[HSE] Si3Ge2Sn (Cm), (010) surface, 4.0 Å film, hydrogen-capped: theoretical smallest direct gap = 2.612 eV, surface energy relative to the bulk and H2 molecules = 0.189 J/m²
[DD-r2SCANH] lithium yttrium tungstate (P2/c), sulfur-for-oxygen substitution (site 3 of 4), 3.12% S: theoretical widest gap near the Fermi level = 4.555 eV, theoretical gap between filled and empty levels = 4.555 eV
[GGA-PBEsol] K3BAs2 (C2/c), (110)-oriented surface, 12.6 Å film: theoretical band gap = 1.3 eV
[GGA-PBEsol] InSb2Se (P-1), (010)-oriented surface, 14.0 Å film: mean distance to the nearest neighbour = 2.752 Å, distance between the film's outermost nuclei = 12.54 Å, shortest distance between two atoms = 2.662 Å
[r2SCAN+D3(BJ)-ATM] AlGaZnS4 (I-4), thallium-for-zinc substitution, 1 in 5: net spin moment of the cell = 1 μB, largest spin moment on one atom = 0.218 μB
[GGA-PBEsol] chromium tetraphosphide (C2/c): density of states within about 0.2 eV of the Fermi level = 0.177 states/eV per atom
[MS-B86bl] Ti2WSiC4 (P3m1), chromium-for-tungsten substitution, 1 in 4: net spin moment of the cell = 2.024 μB, largest spin moment on one atom = 2.018 μB
[r²SCAN] cubic Laves phase Co2Nb, silicon-for-cobalt substitution, 1 in 16: substitution energy = -2.2 eV
[r²SCAN] Zn2IrMg2 (C2/c): density of states within about 0.4 eV of the Fermi level = 0.323 states/eV per atom
[WC] Ga2AlFe9 (P-3m1) (remark: doubtful: it includes the strain energy of another functional's geometry): formation energy = -0.1 eV per atom
[SCAN] Ag3PSe4 (Pmn2_1), (100)-oriented surface, 15.7 Å film: electron affinity = 4.3 eV
[LDA] V7Si (I4/mmm), (100) surface, 10.5 Å film: density of states within about 0.2 eV of the Fermi level = 1.355 states/eV per atom
[r²SCAN] AlAg6 (R-3), (0001)-oriented surface, 7.0 Å film: mean distance to the nearest neighbour = 2.829 Å, distance between the film's outermost nuclei = 4.830 Å, shortest distance between two atoms = 2.808 Å
[optB88-vdW] PdIrLa2 (Amm2): density of states within about 0.2 eV of the Fermi level = 0.578 states/eV per atom, mean Fermi velocity = 5.090 10⁵ m/s
[r²SCAN] Ag3Au (Cmcm), (001)-oriented surface, 4.7 Å film: work function = 4.8 eV
[GGA-PBEsol] Ga2Sr3P4 (C2/c): electron effective mass = 0.36 electron masses
[B3LYP] Ga4In2As5Sb (Pm): theoretical gap between filled and empty levels = 0.143 eV
[LAK] MgZnGa2Al2O8 (Imm2): theoretical band gap = 4.5 eV
[LDA] NiPdCaP2 (I-4m2), (100)-oriented surface, 6.0 Å film: density of states within about 0.2 eV of the Fermi level = 0.449 states/eV per atom
[SevenNet-0 (machine-learned potential)] LaMg4Sr (F-43m), neutral oxygen interstitial defect, 24-atom cell, from the pure elements: formation energy = -5.1 eV
[r²SCAN] Cd2BaCs2Te4 (C2/m): formation energy = -1.2 eV per atom
[GGA-PBEsol] MnTl2Br6 (Fm-3m): lattice constant a = 10.03 Å, density = 6.207 g/cm³, mean distance to the nearest neighbour = 2.666 Å, mean distance from Br to its nearest neighbour = 2.414 Å
[HSE] AlTi2O5 (Cmcm), (001)-oriented surface, 4.8 Å film: work function = 3.4 eV
[MACE-MPA-0 (machine-learned potential)] IrTiGe (P-6m2), (11-20)-oriented surface, 6.4 Å film: surface energy = 1.9 J/m²
[HSE] ordered Ba0.25Sr0.75InP (I4mm): density of states within about 0.4 eV of the Fermi level = 0.184 states/eV per atom, energy of mixing from SrInP and BaInP in the P4/nmm structure = 10.71 meV/atom
[GGA-PBEsol] Na4TiO4 (P-1), neutral Na vacancy (site 2 of 4), 36-atom cell: theoretical widest gap near the Fermi level = 3.429 eV, theoretical gap between filled and empty levels = 0.000 eV
[r2SCAN+rVV10] Mo3SnS6Se2 (P3m1), N substituting for S (site 2 of 6), 1 in 18: density of states within about 0.4 eV of the Fermi level = 0.094 states/eV per atom
[GGA-PBEsol] NiMnCo6Fe8 (Fmmm): density of states within about 0.4 eV of the Fermi level = 0.960 states/eV per atom, spin polarisation near the Fermi level = -39.18 %, largest spin moment on one atom = 2.726 μB, energy of mixing from Fe4Co3Ni and Fe4Co3Mn in the Pmmm structure = 1.954 meV/atom
[HSE] Al2InTi3 (P4/mmm), (110)-oriented surface, 6.1 Å film: density of states within about 0.2 eV of the Fermi level = 0.764 states/eV per atom
[r²SCAN] AlLa2SrO (P4/mmm): density of states within about 0.4 eV of the Fermi level = 0.486 states/eV per atom
[PET-OMat-S (machine-learned potential)] WScO4 (Cmmm), (010)-oriented surface, 13.9 Å film: surface energy = 0.7 J/m²
[r²SCAN] SnGa6 (P4/nbm): formation energy = 0.1 eV per atom